Ge4N4OS (space group Cm) (-2% biaxial strain in the (001) plane) was studied in DFT-LDA, where its conduction-band effective mass equals 0.30 m₀.
Within r2SCAN meta-GGA, tetragonal NbTaSc2O8 (space group I-4) is found to have a conduction-band effective mass of 2.36 m₀.
orthorhombic GeSi2O6 (space group C222) was studied in mBJ, where its conduction-band effective mass equals 0.64 m₀.
Within RPBE+D3, cubic AlB3As4 (space group P-43m) (under biaxial strain of -4.5% in the (001) plane) is found to have a conduction-band effective mass of 0.32 m₀.
Within PBE+D3(BJ), orthorhombic SnMgO2 (space group Imma) (-3.6% strain along the [010] axis, no transverse cell relaxation) is found to have a conduction-band effective mass of 0.41 m₀.
Within mBJ, rhombohedral HgSr2B2O6 (space group R-3m) (at the lattice parameters of Ba2HgB2O6) is found to have a conduction-band effective mass of 0.50 m₀.
Within DFT (PBE), orthorhombic AuKO5 (space group Ibam) is found to have a conduction-band effective mass of 1.38 m₀.
3C-SiC (space group F-43m) (+3% biaxial (111) strain at constant perpendicular cell length) was studied in DFT (PBE), where its conduction-band effective mass equals 0.30 m₀. In the lab, unstrained SiC (zincblende, F-43m) shows an electron mass of 0.31 m_e.